In4AuSb5 [Imm2], on the lattice of In4GaSb5
functional: SCAN+rVV10
calculated electronic band gap: 0.0 eV